DFT results

HSE06 predicts that BeGa2N4Si [I-42m, tetragonal] has a calculated Eg (direct) of 4.863 eV and a directional harmonic mean hole mass ⟨1/mh*⟩⁻¹ of 0.553 mₑ.